LAK on r²SCAN geometries gives an O atom (bonded to 2 Ga and 1 Zn at 1.85 to 1.93 Å) in low-density amorphous InGaZnO4 (5.53 g/cm³) (defect-free, quenched sample 2) (remark: such values missed their lab check; a learned potential made the glass) a ¹⁷O QCC (C_Q) of 4.75 MHz.
PBEsol ΔSCF on r²SCAN+rVV10 geometries predicts that a surface Ga atom (bonded to 3 As, and to N of the adsorbate; 0.2 Å below the adsorbate-free surface's top heavy atom) beside intact adsorbed SiMe3(NMe2) on pristine GaAs(110) (coverage 0.74 per nm²) (remark: its lab check passed, but had no case like this; its calibration, in a metal, may not carry over) has a Ga 2p3/2 binding energy (referenced to the vacuum level of the adsorbate-free surface, calibrated to one measured line) of 1121.75 eV.
r²SCAN+rVV10 predicts that a free-standing (-101) film of 8 cation layers cut from monoclinic (P21/c) ZrO2 (with 5 H2O taken up on each face per 35 Å² cell) (remark: not checked against measurements) has a formation energy relative to monoclinic P21/c bulk and gas-phase H2O at 0 K of -249.9 meV per cation.
DFT-r2SCAN predicts that one H sitting in an O vacancy of amorphous In-Zn oxide having In:Zn = 1:3 (remark: a learned potential made the glass; not checked against measurements; only 10 of 21 sites gave a value; in r2SCAN it would probably ionise first at some sites) has a σ of the lowest single-hop Em over sites (H transfer from metal to metal, charge +1) of 0.50 eV.
DFT-HSE06 gives Sn-doped m-ZrO2 (space group P21/c), 6.25 cat.% Sn, with uncompensated O vacancies at 3.12% of O sites (stress-free, one quasi-random Zr30Sn2O62 cell) (remark: not checked against measurements) a tr(ε^S)/3 (static, relative) of 20.7, a mean high-frequency relative permittivity of 4.71, an ε_min^S (static, smallest principal value) of 17.5, an intermediate principal component of the static permittivity tensor (clamped) of 21.6 and a largest principal static εr at constant strain of 23.1.
RPBE ΔSCF on r²SCAN+rVV10 geometries gives an S atom (bonded to C) of intact adsorbed COS on Ir(111) (clean surface) (coverage 0.98 per nm²) (remark: its lab check passed, but had no case like this; at best metastable, as a reacted form is lower) an EB(S 2p3/2) (EF = 0, calibrated to one experimental line) of 161.93 eV.
optB88-vdW//rev-vdW-DF2 predicts that the reaction (Cp)* → cyclo[CCHCHCHCH]* + H* on Si-terminated CoSi2(111) precovered with 16.1 Si per nm² (1.12 nm² cell) (remark: the same calculation in rev-vdW-DF2 missed its lab check on clean surfaces' barriers; the barrier may be too high, as the path starts above the reactants' lowest state) has an energy barrier for the surface reaction from the adsorbed initial state of 1.57 eV, a reverse reaction barrier with respect to separately adsorbed products of 1.27 eV and a difference in gas-referenced transition-state energy between the covered and clean surfaces (covered − clean) of 0.36 eV.
ωB97M(2)//PBE0-D3(BJ) predicts that the gas-phase reaction GaMe2(iBu) → GaMe2 + iBu (remark: not checked against measurements) has a bond dissociation enthalpy at 298 K of 308.5 kJ mol⁻¹.
DFT-r2SCAN predicts that K_i diffusion in zincblende Si0.5Ge0.5 (an ordered alloy, path: the lowest for long-range travel, charge +1) (remark: a rival form or path lies close; not checked against measurements) has a volume of migration, defined as +∂Em/∂p of 3.5 Å3, a ∂Em/∂ε_biax in the (001) plane, tensile strain positive of -24 meV/%, a lower limit over orientations of the slope of hopping barrier versus tensile strain, uniaxial loading along [110] of -81 meV/% and an upper limit over orientations of the slope of hopping barrier versus tensile strain, uniaxial loading along [110] of 58 meV/%.
LAK on r²SCAN geometries predicts that an O atom (bonded to 3 In; 3.07 Å from the defect) at interstitial H (charge -1; as a hydroxyl; nearest metals Ga at 2.4 Å, In at 2.8 Å, In at 2.9 Å, In at 3.1 Å and Ga at 3.1 Å) in amorphous In-Ga-Zn oxide (In:Ga:Zn = 3:2:1) (remark: such values missed their lab check; a learned potential made the glass; metals trap two of the electrons, and in HSE06 such forms are almost never as stable as charge +1; includes a lasting rearrangement of the glass) has a ¹⁷O QCC (C_Q) of 5.59 MHz.
B3LYP-D4/C-PCM predicts that the second transition state for hydrolysis of the Ge–O bond in the GeO2 cluster model Ge(OH)3-OGeH3 in water (3 further explicit waters, in pure water, associative path; at this point: 2 H transfers) has a distance between the central Ge and the leaving O of 1.816 Å and a magnitude of the unstable-mode frequency of 652 cm⁻¹.
scalar-relativistic r²SCAN predicts that an isolated system of one neutral hydrogen atom and one neutral vanadium atom (lowest electronic state found, relative to the separate atoms) (remark: not checked against measurements) has a V(r = 0.25 Å) of 380.3 eV and a V(r = 0.3 Å) of 258.5 eV.